Calculated properties

* NaAgZnF4 in Imma, #74: r²SCAN EFG Vzz (Na) -1.19 ×10²¹ V/m², EFG asymmetry parameter η at the Na site 0.86, magnitude of the Na quadrupole coupling constant 3.00 MHz, Na NQR frequency ν_NQR (highest line) 1.67 MHz, EFG Vzz (Ag) 3.44 ×10²¹ V/m², EFG asymmetry parameter η at the Ag site 0.19
* Ir2ZrGa in I4/mmm, #139: r²SCAN EFG Vzz (Zr) -2.08 ×10²¹ V/m², EFG asymmetry parameter η at the Zr site 0.00, magnitude of the Zr quadrupole coupling constant 8.86 MHz, Zr NQR frequency ν_NQR (highest line) 2.66 MHz, EFG Vzz (Ga) 1.29 ×10²¹ V/m², EFG asymmetry parameter η at the Ga site 0.00
* HfZrMoRh in P4mm, #99: r²SCAN EFG Vzz (Rh) -7.12 ×10²¹ V/m², EFG asymmetry parameter η at the Rh site 0.00
* Sc5Mn in C2/m: r²SCAN EFG Vzz (Mn) -1.30 ×10²¹ V/m², EFG asymmetry parameter η at the Mn site 0.88, magnitude of the Mn quadrupole coupling constant 10.4 MHz, Mn NQR frequency ν_NQR (highest line) 2.81 MHz
* Hf5GaSn3 in P6_3/mcm, #193: r²SCAN EFG Vzz (Ga) 5.49 ×10²¹ V/m², EFG asymmetry parameter η at the Ga site 0.00, magnitude of the Ga quadrupole coupling constant 22.7 MHz, Ga NQR frequency ν_NQR (highest line) 11.4 MHz, EFG Vzz (Sn) -7.61 ×10²¹ V/m², EFG asymmetry parameter η at the Sn site 0.83
* MgIr2Ga2 in P4/mbm, #127: r²SCAN EFG Vzz (Mg) 3.85 ×10²¹ V/m², EFG asymmetry parameter η at the Mg site 0.00, magnitude of the Mg quadrupole coupling constant 18.5 MHz, Mg NQR frequency ν_NQR (highest line) 5.56 MHz, EFG Vzz (Ga) -5.67 ×10²¹ V/m², EFG asymmetry parameter η at the Ga site 0.47
* KSrYWO6 in F-43m: r²SCAN EFG Vzz (K) 0.00 ×10²¹ V/m², EFG Vzz (Sr) 0.00 ×10²¹ V/m², EFG Vzz (Y) 0.00 ×10²¹ V/m², EFG Vzz (W) 0.00 ×10²¹ V/m², EFG Vzz (O) -1.55 ×10²¹ V/m², EFG asymmetry parameter η at the O site 0.81
* Mg8IrIn2 in Immm, #71: r²SCAN EFG Vzz (In) -5.42 ×10²¹ V/m², EFG asymmetry parameter η at the In site 0.12, magnitude of the In quadrupole coupling constant 101 MHz, In NQR frequency ν_NQR (highest line) 16.8 MHz
* Ba2CrZrO6 in I4/mmm, #139: r²SCAN+U EFG Vzz (Ba) 3.23 ×10²¹ V/m², EFG asymmetry parameter η at the Ba site 0.00, magnitude of the Ba quadrupole coupling constant 18.5 MHz, Ba NQR frequency ν_NQR (highest line) 9.23 MHz, EFG Vzz (Cr) -8.02 ×10²¹ V/m², EFG asymmetry parameter η at the Cr site 0.00
* CaNi2Zn9 in P6/mmm, #191: r²SCAN EFG Vzz (Ca) 1.18 ×10²¹ V/m², EFG asymmetry parameter η at the Ca site 0.00, magnitude of the Ca quadrupole coupling constant 1.17 MHz, Ca NQR frequency ν_NQR (highest line) 0.250 MHz, EFG Vzz (Ni) 2.77 ×10²¹ V/m², EFG asymmetry parameter η at the Ni site 0.00
* FeSb3(PO4)6 in R3, #146: r²SCAN+U EFG Vzz (Fe) -0.49 ×10²¹ V/m², EFG asymmetry parameter η at the Fe site 0.00
* Sr3Rh3Sn in Cmcm, #63: r²SCAN EFG Vzz (Sn) 17.8 ×10²¹ V/m², EFG asymmetry parameter η at the Sn site 0.41
* NaNiUS3 in Cmcm, #63: r²SCAN EFG Vzz (Na) 0.22 ×10²¹ V/m², EFG asymmetry parameter η at the Na site 0.85, magnitude of the Na quadrupole coupling constant 0.556 MHz, Na NQR frequency ν_NQR (highest line) 0.309 MHz, EFG Vzz (Ni) -3.93 ×10²¹ V/m², EFG asymmetry parameter η at the Ni site 0.67
* LaInGa in Imma, #74: r²SCAN EFG Vzz (La) 3.17 ×10²¹ V/m², EFG asymmetry parameter η at the La site 0.02, magnitude of the La quadrupole coupling constant 15.8 MHz, La NQR frequency ν_NQR (highest line) 3.38 MHz, EFG Vzz (In) 1.11 ×10²¹ V/m², EFG asymmetry parameter η at the In site 0.61
* Rh2IrIn4 in R-3m, #166: r²SCAN EFG Vzz (Rh) -1.34 ×10²¹ V/m², EFG asymmetry parameter η at the Rh site 0.00
* Ni3CoSe2S2 in Cmm2: r²SCAN EFG Vzz (Co) -0.14 ×10²¹ V/m², EFG asymmetry parameter η at the Co site 0.80, magnitude of the Co quadrupole coupling constant 1.43 MHz, Co NQR frequency ν_NQR (highest line) 0.285 MHz, EFG Vzz (Se) 4.76 ×10²¹ V/m², EFG asymmetry parameter η at the Se site 0.02
* La2ZnPtO6 in P2_1/c, #14: r²SCAN EFG Vzz (La) -11.4 ×10²¹ V/m², EFG asymmetry parameter η at the La site 0.33, magnitude of the La quadrupole coupling constant 56.8 MHz, La NQR frequency ν_NQR (highest line) 12.0 MHz, EFG Vzz (Zn) -0.61 ×10²¹ V/m², EFG asymmetry parameter η at the Zn site 0.35
* CaLaY4 in C2/m, #12: r²SCAN EFG Vzz (Ca) 0.16 ×10²¹ V/m², EFG asymmetry parameter η at the Ca site 0.93, magnitude of the Ca quadrupole coupling constant 0.159 MHz, Ca NQR frequency ν_NQR (highest line) 0.031 MHz, EFG Vzz (La) -1.78 ×10²¹ V/m², EFG asymmetry parameter η at the La site 0.61
* La3IrSn3Ge2 in P-62m, #189: r²SCAN EFG Vzz (Ge) -17.9 ×10²¹ V/m², EFG asymmetry parameter η at the Ge site 0.00, magnitude of the Ge quadrupole coupling constant 84.8 MHz, Ge NQR frequency ν_NQR (highest line) 14.1 MHz
* YScAs2 in R-3m, #166: r²SCAN EFG Vzz (Y) 0.21 ×10²¹ V/m², EFG asymmetry parameter η at the Y site 0.00, EFG Vzz (Sc) -0.03 ×10²¹ V/m², EFG Vzz (As) 0.13 ×10²¹ V/m², EFG asymmetry parameter η at the As site 0.00, magnitude of the As quadrupole coupling constant 1.01 MHz
* LiLa2InS5 in Cmc21: r²SCAN EFG Vzz (Li) -0.064 ×10²¹ V/m², EFG asymmetry parameter η at the Li site 0.94, magnitude of the Li quadrupole coupling constant 0.062 MHz, Li NQR frequency ν_NQR (highest line) 0.035 MHz, EFG Vzz (In) 4.38 ×10²¹ V/m², EFG asymmetry parameter η at the In site 0.03
* NiRh14Al in P4/mmm, #123: r²SCAN EFG Vzz (Al) -0.14 ×10²¹ V/m², EFG asymmetry parameter η at the Al site 0.00, magnitude of the Al quadrupole coupling constant 0.505 MHz, Al NQR frequency ν_NQR (highest line) 0.151 MHz
* YGa2BO6 in C2/c, #15: r²SCAN EFG Vzz (Y) 14.4 ×10²¹ V/m², EFG asymmetry parameter η at the Y site 0.70, EFG Vzz (Ga) 8.63 ×10²¹ V/m², EFG asymmetry parameter η at the Ga site 0.53, magnitude of the Ga quadrupole coupling constant 35.7 MHz, Ga NQR frequency ν_NQR (highest line) 18.7 MHz
* C10H10N5O6V in P-1, #2: r²SCAN+rVV10 EFG Vzz (V) -7.55 ×10²¹ V/m², EFG asymmetry parameter η at the V site 0.67, magnitude of the V quadrupole coupling constant 9.49 MHz, V NQR frequency ν_NQR (highest line) 1.94 MHz
* La2RhAs2 in P63/mmc: r²SCAN+rVV10 EFG Vzz (La) -3.36 ×10²¹ V/m², EFG asymmetry parameter η at the La site 0.00, magnitude of the La quadrupole coupling constant 16.7 MHz, La NQR frequency ν_NQR (highest line) 3.58 MHz, EFG Vzz (Rh) 6.20 ×10²¹ V/m², EFG asymmetry parameter η at the Rh site 0.00
* AsP in C2/m, #12: r²SCAN+rVV10 EFG Vzz (As) -9.50 ×10²¹ V/m², EFG asymmetry parameter η at the As site 0.40, magnitude of the As quadrupole coupling constant 71.5 MHz, As NQR frequency ν_NQR (highest line) 36.7 MHz, EFG Vzz (P) -6.92 ×10²¹ V/m², EFG asymmetry parameter η at the P site 0.19
* GdHTe in P-6m2, #187: r²SCAN EFG Vzz (Gd) 4.73 ×10²¹ V/m², EFG asymmetry parameter η at the Gd site 0.00, magnitude of the Gd quadrupole coupling constant 145 MHz, Gd NQR frequency ν_NQR (highest line) 72.6 MHz, EFG Vzz (H) -0.36 ×10²¹ V/m², EFG asymmetry parameter η at the H site 0.00
* KMnF3 in Pnma: r²SCAN+U EFG Vzz (K) 0.82 ×10²¹ V/m², EFG asymmetry parameter η at the K site 0.88, magnitude of the K quadrupole coupling constant 1.19 MHz, K NQR frequency ν_NQR (highest line) 0.668 MHz, EFG Vzz (Mn) -0.137 ×10²¹ V/m², EFG asymmetry parameter η at the Mn site 0.91
* Mg6Pd2Zn in P-3m1: r²SCAN EFG Vzz (Pd) -1.63 ×10²¹ V/m², EFG asymmetry parameter η at the Pd site 0.00, magnitude of the Pd quadrupole coupling constant 26.0 MHz, Pd NQR frequency ν_NQR (highest line) 7.80 MHz, EFG Vzz (Zn) 0.83 ×10²¹ V/m², EFG asymmetry parameter η at the Zn site 0.00
* BaLaAl4 in F-43m, #216: r²SCAN EFG Vzz (Ba) 0.00 ×10²¹ V/m², EFG Vzz (La) 0.00 ×10²¹ V/m², EFG Vzz (Al) 1.20 ×10²¹ V/m², EFG asymmetry parameter η at the Al site 0.00, magnitude of the Al quadrupole coupling constant 4.25 MHz, Al NQR frequency ν_NQR (highest line) 1.27 MHz
* HI8 in P-1, #2: r²SCAN+rVV10 EFG Vzz (H) 0.41 ×10²¹ V/m², EFG asymmetry parameter η at the H site 0.21, magnitude of the H quadrupole coupling constant 0.028 MHz, H NQR frequency ν_NQR (highest line) 0.023 MHz
* La2Pt3AuGe4 in P-4m2: r²SCAN EFG Vzz (La) 2.04 ×10²¹ V/m², EFG asymmetry parameter η at the La site 0.81, magnitude of the La quadrupole coupling constant 10.1 MHz, La NQR frequency ν_NQR (highest line) 2.02 MHz